Relaxed structures from a DFT study of Al substituting for Hf at the (110) twin boundary in monoclinic HfO2

They can include metastable forms and reference structures, such as a clean host or a free molecule. Learned potentials proposed many of the starting structures, and made any amorphous part.

A periodic cell (AlHf107O216, charge -1), relaxed in r2SCAN:
324
Lattice="9.7484 7.2311 0 -6.1364 7.2311 0 0 0 32.7046" pbc="T T T"
O 3.453 4.449 0.001
O -1.845 4.457 0.001
O -2.268 8.067 0.026
O 3.023 8.068 0.02
O 8.32 8.073 0.014
Hf -3.91 6.668 0.106
Hf 1.377 6.671 0.103
Hf 6.674 6.669 0.091
O 1.178 1.123 0.36
O 0.332 8.353 0.365
O 5.628 8.353 0.358
O -0.116 6.224 1.729
O 5.18 6.221 1.716
O 7.819 6.286 1.742
O 4.343 13.458 1.719
Hf -0.424 0.756 1.838
O -2.771 6.291 1.764
O 2.518 6.281 1.758
Hf 4.024 7.987 1.845
O 2.309 3.212 1.892
Hf -1.278 7.987 1.869
O 1.467 10.448 1.888
O 6.766 10.446 1.889
O -0.3 2.831 2.099
Hf -1.382 4.557 2.071
Hf 3.908 4.556 2.069
O -1.149 10.061 2.101
O 4.147 10.06 2.09
Hf 3.074 11.792 2.063
O 1.18 1.014 3.24
O 0.342 8.248 3.235
O 5.633 8.245 3.228
Hf -3.962 6.508 3.498
Hf 1.308 6.492 3.484
Hf 6.611 6.491 3.464
Hf 1.281 3.018 3.645
Hf 0.435 10.257 3.635
Hf 5.731 10.257 3.636
O -2.275 7.786 3.702
O 3.012 7.777 3.671
O 8.311 7.784 3.659
O 0.068 4.754 3.814
O 5.357 4.758 3.809
O 1.887 11.974 3.846
O 4.522 11.992 3.805
O -2.563 4.741 3.859
O 2.726 4.72 3.866
O -0.103 2.563 5.302
O 2.54 2.58 5.316
O -0.948 9.786 5.317
O 1.698 9.839 5.273
O 4.342 9.777 5.288
O 7 9.834 5.266
Hf -1.309 4.319 5.541
Hf 3.984 4.318 5.542
O 6.695 6.85 5.456
O -3.895 6.878 5.495
O 1.382 6.854 5.48
Hf 3.146 11.559 5.529
Hf 3.079 8.114 5.7
Hf 8.4 8.107 5.691
Hf -2.21 8.113 5.798
O -1.25 6.337 5.95
O 4.034 6.334 5.942
O 3.203 13.567 5.944
O 4.856 11.787 6.739
O 0.387 4.561 6.811
O 5.696 4.579 6.772
Hf 0.488 10.018 7.05
Hf 5.792 10.016 7.046
Hf 1.341 2.779 7.073
Hf 5.726 6.584 7.232
O -2.25 4.021 7.304
O 3.049 4.031 7.316
Hf -4.836 6.566 7.28
Hf 0.387 6.596 7.274
O 2.211 11.266 7.308
O 0.081 1.123 7.431
O 4.509 8.343 7.431
O 1.858 8.307 7.484
O 7.171 8.294 7.457
O -0.789 8.387 7.488
O -3.345 8.194 7.646
O -3.769 5.871 8.869
O 1.654 6.147 8.898
O 4.325 6.109 8.925
O -1.065 6.227 8.925
O 6.965 6.159 8.893
O 3.444 13.378 8.918
O 1.38 3.195 9.061
Hf 3.119 7.871 9.133
Hf 8.414 7.911 9.132
O 5.848 10.335 9.057
O 0.534 10.449 9.051
Al -2.011 8.066 9.178
Hf 3.088 4.411 9.334
Hf -2.236 4.508 9.312
Hf 2.242 11.679 9.32
O -1.269 2.681 9.571
O -2.103 9.878 9.569
O 3.178 9.884 9.575
O 0.355 0.897 10.422
O -0.497 8.153 10.387
O 4.786 8.098 10.454
Hf -4.795 6.352 10.599
Hf 5.768 6.34 10.67
Hf 0.424 6.376 10.652
O -3.069 7.587 10.722
Hf 0.424 2.911 10.82
Hf -0.409 10.138 10.826
Hf 4.894 10.129 10.822
O 2.134 7.629 10.887
O 7.437 7.633 10.893
O -0.776 4.682 11.039
O 3.689 11.891 11.031
O -3.42 4.585 11.105
O 1.87 4.626 11.091
O 4.52 4.667 11.056
O 1.039 11.86 11.09
O 1.694 2.491 12.493
O -1.782 9.72 12.541
O 0.846 9.724 12.512
O 6.14 9.7 12.521
O -0.938 2.483 12.552
O -4.681 6.658 12.641
O 3.509 9.709 12.557
Hf -2.158 4.199 12.724
Hf 3.129 4.204 12.722
O 5.889 6.636 12.71
O 0.569 6.669 12.691
Hf 2.304 11.438 12.723
Hf -3.007 7.943 12.75
Hf 2.27 7.962 12.879
Hf 7.568 7.964 12.887
O -2.023 6.213 13.085
O 3.264 6.217 13.106
O 2.442 13.453 13.09
Hf 0.529 2.664 14.288
O -0.594 4.381 14.319
O 4.69 4.379 14.326
Hf -0.327 9.9 14.299
Hf 4.97 9.9 14.299
O 3.873 11.624 14.288
O -3.208 4.049 14.459
O 2.081 4.052 14.46
Hf -0.439 6.472 14.514
Hf 4.861 6.463 14.522
O -4.206 8.166 14.53
O 1.251 11.281 14.46
Hf 4.044 13.708 14.479
O -0.735 0.999 14.619
O -1.58 8.231 14.605
O 1.076 8.177 14.592
O 3.714 8.229 14.632
O 6.372 8.172 14.601
O -2.049 6.125 15.98
O 3.251 6.12 15.997
O 2.423 13.349 15.977
Hf -3.09 7.82 16.205
Hf 2.214 7.811 16.25
Hf 7.521 7.799 16.25
O -4.737 6.433 16.32
O 0.556 6.429 16.343
O 5.865 6.407 16.343
O 1.064 2.715 16.355
Hf -2.616 4.176 16.398
Hf 2.683 4.168 16.399
O 0.205 9.979 16.361
O 5.497 9.984 16.359
Hf 1.83 11.412 16.404
O -1.563 2.491 16.694
O -2.398 9.721 16.692
O 2.885 9.73 16.695
O -3.761 4.563 18.062
O -1.128 4.624 18.051
O 1.532 4.553 18.058
O 4.165 4.622 18.057
O 0.691 11.79 18.073
O 3.325 11.859 18.056
Hf 0.029 2.857 18.155
O -3.535 7.62 18.2
O 1.749 7.625 18.223
O 7.044 7.623 18.221
Hf -0.813 10.089 18.165
Hf 4.479 10.093 18.16
Hf -5.152 6.296 18.371
Hf 0.136 6.291 18.387
Hf 5.431 6.29 18.39
O -0.085 0.792 18.462
O -0.916 8.027 18.483
O 4.369 8.024 18.464
O -1.587 2.601 19.568
O -2.435 9.831 19.567
O 2.864 9.833 19.572
Hf -2.562 4.354 19.785
Hf 2.73 4.354 19.786
Hf 1.893 11.588 19.792
Hf -2.53 7.82 19.947
O 1.026 3.071 20
Hf 2.769 7.823 19.958
Hf 8.064 7.822 19.959
O 0.185 10.306 20.006
O 5.482 10.303 20
O -3.982 6.105 20.18
O -1.32 6.079 20.153
O 1.314 6.098 20.187
O 3.977 6.083 20.154
O 6.609 6.102 20.191
O 3.135 13.316 20.154
O -0.308 1.054 21.648
O -3.8 8.234 21.609
O 1.495 8.234 21.611
O 6.791 8.236 21.612
O -1.151 8.283 21.647
O 4.146 8.285 21.649
O -2.647 3.984 21.795
O 2.649 3.982 21.794
O 1.806 11.214 21.799
Hf -5.24 6.518 21.853
Hf 0.052 6.518 21.856
Hf 5.349 6.518 21.859
Hf 0.95 2.73 22.02
Hf 0.107 9.96 22.022
Hf 5.403 9.962 22.02
O 0.004 4.508 22.301
O 5.299 4.509 22.303
O 4.458 11.74 22.299
O -1.668 6.268 23.108
O 3.626 6.269 23.108
O 2.786 13.501 23.107
Hf -2.598 8.055 23.379
Hf 2.697 8.056 23.383
Hf 7.993 8.056 23.382
Hf -1.702 4.263 23.575
Hf 3.592 4.263 23.575
Hf 2.752 11.495 23.576
O -4.32 6.822 23.652
O 0.974 6.823 23.653
O 6.27 6.823 23.654
O -0.489 2.496 23.777
O 2.159 2.542 23.819
O -1.332 9.727 23.778
O 3.964 9.728 23.777
O 1.317 9.773 23.821
O 6.612 9.774 23.819
O -2.975 4.696 25.229
O 2.319 4.696 25.229
O 1.478 11.928 25.229
O -0.327 4.742 25.273
O 4.967 4.742 25.274
O 4.127 11.973 25.274
O -2.633 7.648 25.396
O 2.662 7.647 25.396
O 7.957 7.648 25.397
Hf 0.885 2.976 25.47
Hf 0.043 10.206 25.471
Hf 5.339 10.207 25.471
Hf -4.354 6.415 25.665
Hf 0.939 6.415 25.666
Hf 6.234 6.414 25.666
O 0.851 0.97 25.94
O 0.009 8.2 25.942
O 5.305 8.2 25.941
O -0.816 2.731 26.755
O -1.657 9.962 26.756
O 3.638 9.962 26.755
Hf -1.764 4.509 27.026
Hf 3.53 4.509 27.026
Hf 2.689 11.741 27.026
O 1.836 3.25 27.25
Hf -1.712 7.951 27.193
Hf 3.583 7.951 27.192
Hf 8.879 7.952 27.191
O 0.995 10.481 27.249
O 6.289 10.482 27.249
O -3.155 6.235 27.438
O -0.509 6.186 27.403
O 2.14 6.234 27.438
O 4.786 6.186 27.403
O 7.435 6.234 27.438
O 3.945 13.417 27.403
O 0.503 1.151 28.899
O -2.969 8.362 28.868
O -0.339 8.38 28.9
O 2.326 8.361 28.866
O 4.955 8.38 28.9
O 7.62 8.364 28.864
O -1.848 4.176 29.048
O 3.446 4.177 29.049
O 2.604 11.406 29.047
Hf -4.423 6.647 29.094
Hf 0.87 6.646 29.094
Hf 6.165 6.646 29.091
Hf 1.745 2.885 29.255
Hf 0.902 10.114 29.253
Hf 6.198 10.116 29.254
O 0.766 4.636 29.475
O 6.06 4.635 29.472
O 5.221 11.867 29.473
O -0.724 6.448 30.612
O 4.573 6.449 30.614
O 3.728 13.68 30.607
Hf -1.801 8.175 30.679
Hf 3.494 8.175 30.672
Hf 8.791 8.177 30.668
O -3.407 6.838 30.838
O 1.889 6.837 30.836
O 7.187 6.836 30.83
Hf -0.843 4.377 30.89
Hf 4.453 4.375 30.89
Hf 3.611 11.607 30.888
O 0.312 2.613 30.99
O 2.947 2.677 30.97
O -0.53 9.842 30.989
O 4.765 9.843 30.988
O 2.105 9.905 30.967
O 7.4 9.91 30.968
O 0.761 4.739 32.348
O 6.059 4.737 32.343
O 5.216 11.97 32.345
Hf 1.806 3.054 32.637
Hf 0.964 10.281 32.635
Hf 6.259 10.285 32.635
O 2.612 11.68 32.701

A periodic cell (AlHf107O216, charge -1), relaxed in r2SCAN:
324
Lattice="9.7484 7.2311 0 -6.1364 7.2311 0 0 0 32.7046" pbc="T T T"
Hf -4.006 5.014 0.026
Hf 1.288 5.014 0.022
Hf 6.585 5.013 0.025
O -2.398 6.486 0.008
O 2.895 6.485 0.007
O 8.192 6.484 0.008
O -5.073 6.692 0.315
O 0.221 6.692 0.315
O 5.516 6.691 0.311
O -0.198 4.547 1.678
O 5.096 4.546 1.679
O -2.86 4.618 1.684
O 2.435 4.615 1.681
O 1.593 11.847 1.684
O 4.255 11.779 1.679
Hf -1.361 6.316 1.812
Hf 3.935 6.315 1.808
Hf 3.094 13.547 1.811
O -3.935 8.797 1.863
O 1.359 8.797 1.862
O 6.657 8.796 1.856
Hf -1.463 2.884 2.046
Hf 2.987 10.117 2.048
O -0.426 1.14 2.141
Hf 3.83 2.884 2.054
O -1.269 8.37 2.141
O 4.028 8.373 2.133
O -5.03 6.572 3.194
O 0.263 6.571 3.193
O 5.56 6.573 3.187
Hf -4.067 4.812 3.426
Hf 1.23 4.811 3.418
Hf 0.385 12.042 3.426
Hf 1.182 1.349 3.611
O -2.359 6.083 3.646
O 2.937 6.082 3.639
Hf 0.336 8.58 3.61
Hf 5.632 8.582 3.597
O 2.097 13.308 3.643
O -0.03 3.094 3.79
O 2.63 3.069 3.838
O -0.873 10.324 3.793
O 1.787 10.301 3.835
O 4.421 10.327 3.789
O 7.084 10.302 3.83
O 6.901 8.156 5.243
O -0.203 0.877 5.285
O -1.049 8.11 5.288
O 4.25 8.111 5.272
O -3.692 8.161 5.266
O 1.603 8.155 5.257
O -4.009 5.181 5.432
O 1.288 5.182 5.423
O 6.576 5.187 5.428
Hf -1.409 2.638 5.503
Hf -2.257 9.873 5.526
Hf 3.039 9.874 5.51
Hf -2.308 6.432 5.672
Hf 2.988 6.437 5.668
Hf 8.284 6.431 5.669
O -1.361 4.649 5.936
O 3.927 4.655 5.934
O 3.084 11.881 5.944
O 4.759 10.12 6.746
O 0.31 2.887 6.753
O -0.537 10.124 6.757
Hf 0.391 8.335 7.048
Hf 5.687 8.332 7.015
Hf 1.246 1.107 7.056
Hf 0.338 4.895 7.202
Hf 5.617 4.904 7.221
Hf 4.786 12.127 7.225
O 2.962 2.337 7.319
O 2.11 9.565 7.294
O 7.406 9.567 7.284
O -0.877 6.654 7.415
O 4.407 6.682 7.411
O 3.576 13.895 7.42
O -3.528 6.607 7.46
O 1.767 6.596 7.459
O 7.057 6.612 7.451
O -1.048 4.408 8.892
O 1.572 4.447 8.899
O -3.698 4.451 8.875
O 4.211 4.467 8.87
O 3.396 11.639 8.898
O 0.74 11.69 8.877
O 5.725 8.713 9.034
O 1.281 1.492 9.073
Hf -2.268 6.168 9.118
Hf 3.017 6.183 9.128
O 0.441 8.698 9.052
Hf 2.179 13.395 9.111
Hf -2.31 2.724 9.303
Hf 2.13 9.965 9.316
Hf 3.014 2.724 9.368
O -2.212 8.155 9.551
O 3.086 8.191 9.574
O 8.371 8.176 9.555
O 3.835 13.62 10.428
O -0.604 6.382 10.469
O 4.667 6.415 10.478
Hf 0.345 4.63 10.606
Hf 5.656 4.636 10.68
Hf 4.839 11.877 10.694
Hf 4.79 8.445 10.828
Hf 0.317 1.168 10.852
O -3.26 5.944 10.872
O 2.011 5.923 10.898
O 7.326 5.962 10.873
Hf -0.561 8.461 10.879
O -1.65 10.204 10.872
O -0.886 2.968 11.017
O 3.583 10.197 11.036
O 1.769 2.896 11.13
O 6.235 10.147 11.059
O 0.949 10.177 11.076
O -4.707 7.854 12.504
O 0.805 8.069 12.49
O 6.005 8.072 12.54
O -1.752 7.971 12.586
O 3.425 8.094 12.563
O 8.634 8.103 12.564
O 5.826 4.885 12.719
Hf 2.17 9.788 12.728
Hf 7.449 9.814 12.743
O 4.99 12.089 12.711
Al 2.071 3.372 12.82
O 0.684 4.578 12.763
Hf 7.468 6.278 12.868
Hf -3.103 6.405 12.855
Hf 2.234 6.398 12.86
O -2.037 4.605 13.036
O 3.254 4.607 13.048
O 2.372 11.778 13.066
Hf 0.431 0.965 14.301
O 1.9 2.479 14.316
Hf -0.493 8.252 14.29
O 0.92 6.456 14.437
Hf 4.892 8.23 14.358
O 1.054 9.659 14.437
O -0.819 2.668 14.493
Hf 4.746 4.749 14.549
O 6.263 6.502 14.536
O 6.342 9.723 14.454
O 3.645 9.897 14.493
Hf 3.943 12.019 14.521
Hf -0.577 4.796 14.565
O -4.318 6.481 14.55
O 3.594 6.582 14.582
O 2.776 13.773 14.57
O -1.7 6.566 14.67
O -1.574 9.903 14.854
O 3.064 4.54 15.934
O -2.172 4.483 15.975
O 2.274 11.718 15.954
Hf 2.801 2.515 16.224
Hf -3.186 6.204 16.233
Hf 7.408 6.199 16.222
Hf 2.044 6.266 16.198
O 1.183 1.011 16.308
Hf 1.899 9.723 16.307
Hf 7.204 9.724 16.327
O 0.405 4.887 16.361
O 5.709 4.908 16.374
O 0.384 8.093 16.383
O 5.635 8.2 16.372
O 4.887 12.07 16.362
O -2.343 8.029 16.732
O 8.286 8.042 16.653
O 3.003 8.06 16.654
O 1.591 2.908 17.962
O -1.082 2.972 18.005
O 0.724 10.126 17.966
O 6.032 10.129 17.998
O -1.928 10.212 18.004
O 3.358 10.206 18.019
Hf 0.102 1.214 18.108
Hf -0.762 8.422 18.119
Hf 4.533 8.436 18.149
O -3.486 5.93 18.221
O 1.823 5.941 18.192
O 7.116 5.936 18.209
Hf 0.182 4.623 18.396
Hf 5.457 4.634 18.397
Hf 4.619 11.861 18.401
O 3.623 13.629 18.526
O -0.831 6.382 18.559
O 4.468 6.401 18.565
O -2.389 8.18 19.544
O 2.889 8.184 19.528
O 8.2 8.187 19.52
Hf 2.776 2.706 19.706
Hf 1.92 9.943 19.73
Hf 7.229 9.938 19.743
Hf -2.465 6.174 19.941
Hf 2.821 6.174 19.931
Hf 8.125 6.184 19.933
O 1.063 1.456 19.963
O 0.216 8.69 19.975
O 5.512 8.688 19.988
O -1.263 4.405 20.144
O 4.027 4.415 20.139
O 3.186 11.653 20.139
O 1.376 4.439 20.179
O 0.53 11.663 20.18
O 5.825 11.66 20.192
O -3.753 6.588 21.592
O -1.099 6.635 21.64
O 1.54 6.589 21.589
O 4.191 6.639 21.636
O 6.837 6.589 21.587
O 3.355 13.873 21.633
O 2.71 2.325 21.75
Hf 0.106 4.868 21.834
Hf 5.398 4.87 21.831
O 7.167 9.545 21.764
O 1.871 9.552 21.756
Hf 4.559 12.101 21.836
Hf 1.006 1.092 21.98
Hf 0.158 8.319 21.985
Hf 5.452 8.316 21.997
O 0.064 2.864 22.3
O -0.777 10.097 22.302
O 4.518 10.096 22.306
O -1.623 4.621 23.091
O 3.671 4.624 23.088
O 2.828 11.854 23.088
Hf -2.551 6.41 23.359
Hf 2.743 6.411 23.356
Hf 8.039 6.412 23.356
Hf -1.659 2.616 23.545
Hf -2.505 9.848 23.534
Hf 2.792 9.848 23.541
O -4.273 5.178 23.636
O 1.022 5.177 23.634
O 6.315 5.181 23.632
O -0.448 0.85 23.764
O -3.936 8.13 23.792
O -1.292 8.082 23.762
O 1.359 8.13 23.794
O 4.004 8.081 23.766
O 6.655 8.127 23.8
O 2.363 3.049 25.208
O 1.521 10.281 25.209
O 6.816 10.28 25.211
O -0.286 3.093 25.26
O -1.128 10.324 25.259
O 4.166 10.324 25.261
Hf 0.926 1.329 25.437
O -2.596 6.009 25.381
O 2.699 6.009 25.38
O 7.995 6.007 25.379
Hf 0.083 8.561 25.437
Hf 5.378 8.561 25.442
Hf 0.979 4.77 25.639
Hf 6.273 4.77 25.638
Hf 5.432 12.001 25.641
O -5.251 6.552 25.919
O 0.043 6.552 25.918
O 5.338 6.552 25.92
O -0.756 1.09 26.767
O -1.597 8.321 26.768
O 3.697 8.321 26.769
Hf -1.722 2.861 27.001
Hf 3.572 2.861 26.998
Hf 2.729 10.093 27
O 1.895 1.581 27.216
Hf -1.671 6.303 27.171
Hf 3.623 6.303 27.17
O 1.053 8.812 27.216
O 6.349 8.813 27.218
Hf 2.782 13.535 27.169
O -0.474 4.54 27.388
O 4.82 4.54 27.387
O -3.123 4.587 27.416
O 2.172 4.587 27.415
O 1.33 11.818 27.414
O 3.979 11.771 27.388
O -5.594 6.705 28.896
O -2.925 6.697 28.859
O -0.299 6.705 28.896
O 2.37 6.697 28.859
O 4.996 6.705 28.897
O 7.664 6.697 28.858
O -1.85 2.569 29.036
O 3.445 2.568 29.035
O 2.603 9.8 29.035
Hf 0.917 4.989 29.068
Hf 6.212 4.989 29.068
Hf 5.37 12.221 29.069
Hf -4.375 8.473 29.213
Hf 0.919 8.473 29.213
Hf 6.214 8.473 29.214
O 0.758 2.98 29.431
O -0.084 10.211 29.431
O 5.211 10.211 29.431
O -0.625 4.823 30.714
O 4.667 4.821 30.711
Hf -1.78 6.518 30.67
Hf 3.516 6.518 30.669
O 3.826 12.053 30.711
Hf 2.674 13.749 30.669
O -3.32 5.113 30.803
O 1.976 5.112 30.802
O 1.133 12.344 30.802
O 0.319 0.964 30.949
Hf -0.829 2.723 30.87
O -3.178 8.249 30.91
O -0.522 8.195 30.949
O 2.116 8.249 30.91
O 4.772 8.196 30.948
O 7.412 8.249 30.91
Hf -1.672 9.954 30.871
Hf 3.623 9.955 30.87
O 0.789 3.049 32.32
O -0.052 10.281 32.318
O 5.242 10.281 32.318
Hf 1.819 1.353 32.587
Hf 0.975 8.585 32.586
Hf 6.269 8.584 32.583
O -1.816 2.724 32.692
O 3.482 2.719 32.696
O 2.638 9.954 32.694

A periodic cell (AlHf107O216, charge -1), relaxed in r2SCAN:
324
Lattice="9.7484 7.2311 0 -6.1364 7.2311 0 0 0 32.7046" pbc="T T T"
O -1.819 4.494 0.007
O 3.474 4.497 0.007
O -2.24 8.109 0.024
O 3.056 8.108 0.025
O 8.349 8.111 0.025
O 2.634 11.725 0.007
Hf -3.886 6.713 0.101
Hf 1.41 6.712 0.104
Hf 6.702 6.714 0.101
O 1.206 1.167 0.376
O 0.365 8.397 0.377
O 5.658 8.398 0.378
O -0.086 6.267 1.735
O 5.208 6.267 1.733
O 4.367 13.499 1.732
Hf -0.399 0.802 1.847
O -2.745 6.332 1.76
O 2.549 6.333 1.766
O 7.844 6.332 1.76
Hf -1.241 8.032 1.849
O 2.332 3.264 1.897
Hf 4.052 8.032 1.851
O 1.49 10.495 1.897
O 6.785 10.496 1.898
O -0.281 2.874 2.11
Hf -1.357 4.603 2.072
Hf 3.936 4.603 2.072
O -1.123 10.104 2.11
O 4.17 10.104 2.112
Hf 3.096 11.833 2.07
O 1.209 1.061 3.248
O 0.367 8.292 3.249
O 5.661 8.291 3.248
Hf -3.95 6.539 3.481
Hf 1.343 6.54 3.492
Hf 6.638 6.538 3.48
Hf 1.307 3.071 3.645
Hf 0.465 10.302 3.643
Hf 5.761 10.301 3.646
O -2.248 7.827 3.682
O 3.044 7.828 3.687
O 8.339 7.83 3.679
O 0.094 4.804 3.825
O 5.389 4.803 3.822
O 4.548 12.035 3.822
O -2.535 4.786 3.867
O 2.759 4.784 3.867
O 1.918 12.016 3.865
O -0.074 2.607 5.32
O 2.574 2.653 5.29
O -0.917 9.835 5.321
O 4.378 9.835 5.321
O 1.732 9.883 5.288
O 7.027 9.885 5.289
Hf 4.015 4.369 5.549
O -3.867 6.901 5.478
O 1.423 6.899 5.491
O 6.722 6.903 5.477
Hf 3.175 11.601 5.545
Hf -1.279 4.373 5.552
Hf -2.17 8.156 5.714
Hf 3.118 8.159 5.719
Hf 8.417 8.162 5.708
O -1.227 6.379 5.98
O 4.069 6.38 5.966
O 3.227 13.613 5.967
O 0.439 4.617 6.792
O 5.736 4.619 6.78
O 4.895 11.85 6.782
Hf 1.372 2.832 7.069
Hf 0.528 10.06 7.064
Hf 5.822 10.061 7.071
O -2.207 4.063 7.334
O 3.088 4.07 7.334
Hf -4.822 6.625 7.263
Hf 0.471 6.62 7.298
Hf 5.764 6.627 7.26
O 2.251 11.293 7.328
O 0.101 1.161 7.449
O -3.389 8.341 7.496
O 1.903 8.343 7.505
O 7.201 8.348 7.494
O -0.742 8.392 7.457
O 4.548 8.39 7.455
O 4.386 6.142 8.944
O -3.56 6.186 8.909
O 1.734 6.19 8.937
O 7.038 6.192 8.895
O 3.546 13.377 8.943
O -0.917 6.143 8.957
O 1.404 3.229 9.076
O 0.561 10.468 9.067
O 5.854 10.462 9.076
Hf -2.12 7.905 9.162
Hf 3.158 7.899 9.174
Hf 8.474 7.913 9.153
Hf 2.288 11.704 9.349
Hf -2.167 4.474 9.356
Hf 3.109 4.479 9.358
O -1.235 2.688 9.612
O -2.098 9.913 9.615
O 3.202 9.909 9.619
O 0.422 0.916 10.444
O 4.858 8.144 10.444
O -0.429 8.154 10.443
Hf -4.76 6.369 10.717
Hf 5.827 6.369 10.698
Hf 0.513 6.396 10.843
Hf 0.484 2.934 10.876
O -3.055 7.607 10.937
O 2.201 7.637 10.947
O 7.506 7.649 10.91
Hf -0.365 10.171 10.858
Hf 4.926 10.158 10.874
O -3.371 4.644 11.115
O -0.728 4.692 11.094
O 1.909 4.654 11.125
O 4.565 4.691 11.073
O 1.084 11.905 11.091
O 3.73 11.924 11.071
O 1.732 2.511 12.532
O 6.183 9.735 12.532
O 0.888 9.79 12.49
O -0.895 2.509 12.585
O -1.735 9.712 12.585
O 3.556 9.743 12.588
O -4.64 6.667 12.737
O 5.94 6.671 12.715
Hf -2.103 4.237 12.779
Hf 3.188 4.217 12.775
Hf 2.324 11.463 12.775
O 0.587 6.746 12.857
Hf -2.92 7.963 12.947
Hf 7.628 7.991 12.92
Hf 2.318 7.978 12.961
O 3.319 6.226 13.127
O 2.491 13.485 13.114
O -1.961 6.216 13.19
Hf 0.545 2.736 14.333
O 4.72 4.383 14.326
O -0.544 4.456 14.332
Hf -0.272 9.866 14.321
Hf 5.002 9.912 14.326
O 3.883 11.635 14.341
O -3.178 4.053 14.488
O 2.13 4.056 14.48
Hf 4.928 6.447 14.54
O 1.234 11.39 14.47
Hf 4.079 13.726 14.548
Al -0.628 6.352 14.593
O -4.129 8.21 14.632
O 6.44 8.195 14.619
O 1.304 8.532 14.624
O -0.676 1.024 14.652
O -1.431 8.149 14.661
O 3.821 8.213 14.65
O -1.977 6.098 15.994
O 3.298 6.127 16.001
O 2.477 13.386 16.033
O 0.534 6.545 16.163
Hf 2.254 7.83 16.223
O -4.655 6.409 16.348
Hf -2.981 7.811 16.267
Hf 7.558 7.829 16.283
O 1.053 2.789 16.376
Hf -2.613 4.192 16.432
Hf 2.704 4.199 16.407
O 5.914 6.425 16.364
O 5.51 9.995 16.384
O 0.188 10.082 16.387
Hf 1.837 11.44 16.41
O -1.549 2.518 16.711
O -2.387 9.747 16.695
O 2.898 9.766 16.712
O 1.533 4.618 18.045
O -3.752 4.581 18.095
O -1.119 4.642 18.066
O 4.173 4.654 18.078
O 0.712 11.839 18.101
O 3.34 11.881 18.089
Hf 0.039 2.889 18.169
Hf 0.126 6.342 18.236
O 1.737 7.649 18.184
O -3.546 7.661 18.225
O 7.029 7.682 18.246
Hf -0.807 10.131 18.176
Hf 4.481 10.111 18.174
Hf -5.147 6.319 18.384
Hf 5.443 6.32 18.402
O -0.95 8.052 18.42
O -0.094 0.813 18.454
O 4.354 8.04 18.465
O -1.574 2.636 19.594
O -2.429 9.868 19.582
O 2.859 9.851 19.581
Hf -2.55 4.389 19.805
Hf 2.725 4.398 19.783
Hf 1.907 11.616 19.8
Hf 2.751 7.838 19.94
O 1.042 3.099 19.999
Hf -2.528 7.855 19.958
Hf 8.066 7.857 19.97
O 0.196 10.324 20.014
O 5.485 10.325 20.02
O -1.329 6.125 20.15
O 1.3 6.144 20.148
O -3.986 6.137 20.194
O 3.973 6.115 20.17
O 6.611 6.138 20.207
O 3.135 13.353 20.172
O -3.794 8.268 21.619
O 1.497 8.261 21.611
O 6.795 8.271 21.627
O -0.302 1.09 21.661
O -1.145 8.32 21.651
O 4.141 8.314 21.654
O -2.649 4.019 21.811
O 2.647 4.03 21.799
Hf 0.058 6.549 21.823
O 1.811 11.246 21.811
Hf -5.237 6.552 21.862
Hf 5.35 6.554 21.865
Hf 0.958 2.766 22.023
Hf 0.114 9.992 22.027
Hf 5.404 9.99 22.028
O 0.004 4.54 22.291
O 5.304 4.541 22.309
O 4.462 11.774 22.311
O -1.66 6.303 23.108
O 3.636 6.302 23.125
O 2.793 13.536 23.122
Hf -2.585 8.086 23.381
Hf 2.7 8.087 23.375
Hf 8.001 8.093 23.389
Hf -1.693 4.302 23.577
Hf 3.6 4.296 23.574
O 0.981 6.85 23.646
Hf 2.76 11.528 23.58
O -4.31 6.857 23.662
O 6.279 6.857 23.664
O -0.478 2.535 23.788
O 2.167 2.579 23.822
O -1.323 9.76 23.787
O 1.325 9.804 23.829
O 3.971 9.76 23.789
O 6.622 9.807 23.833
O -2.964 4.734 25.237
O 2.33 4.73 25.236
O 1.488 11.963 25.238
O -0.316 4.779 25.281
O 4.977 4.778 25.284
O 4.137 12.01 25.286
O -2.619 7.682 25.402
O 2.673 7.682 25.398
O 7.969 7.684 25.406
Hf 0.897 3.013 25.473
Hf 0.054 10.243 25.474
Hf 5.35 10.243 25.474
Hf 6.247 6.45 25.67
Hf -4.342 6.451 25.669
Hf 0.952 6.453 25.656
O 0.023 8.238 25.949
O 0.866 1.007 25.951
O 5.318 8.237 25.953
O -0.802 2.769 26.764
O -1.645 9.999 26.764
O 3.649 9.998 26.764
Hf -1.749 4.548 27.027
Hf 3.544 4.548 27.026
Hf 2.703 11.779 27.029
Hf -1.697 7.988 27.192
Hf 3.595 7.987 27.189
Hf 8.893 7.99 27.193
O 1.85 3.288 27.257
O 1.008 10.52 27.257
O 6.303 10.52 27.257
O -0.494 6.224 27.412
O 4.8 6.223 27.414
O -3.14 6.273 27.446
O 2.154 6.272 27.441
O 7.45 6.271 27.447
O 3.959 13.456 27.415
O 0.517 1.19 28.911
O -2.954 8.403 28.871
O -0.324 8.421 28.91
O 2.341 8.401 28.869
O 4.97 8.421 28.91
O 7.636 8.403 28.871
O -1.829 4.214 29.054
O 3.466 4.215 29.054
Hf -4.407 6.688 29.095
Hf 0.888 6.687 29.092
Hf 6.182 6.688 29.095
O 2.625 11.445 29.055
Hf 1.766 2.925 29.258
Hf 0.923 10.155 29.258
Hf 6.218 10.155 29.257
O 0.788 4.677 29.485
O 6.083 4.677 29.486
O 5.241 11.908 29.486
O -0.705 6.489 30.618
O 4.591 6.489 30.622
O 3.75 13.721 30.622
Hf -1.778 8.218 30.669
Hf 3.515 8.218 30.669
Hf 8.811 8.219 30.67
O -3.385 6.881 30.84
O 1.908 6.882 30.84
O 7.205 6.882 30.84
Hf -0.821 4.418 30.891
Hf 4.474 4.418 30.891
Hf 3.634 11.648 30.891
O 0.335 2.653 31.001
O 2.97 2.719 30.976
O -0.507 9.884 31.001
O 2.128 9.948 30.976
O 4.788 9.883 31.001
O 7.423 9.949 30.976
O 0.785 4.783 32.356
O 6.08 4.782 32.357
O 5.239 12.013 32.357
Hf 1.829 3.099 32.638
Hf 0.987 10.328 32.638
Hf 6.283 10.328 32.639
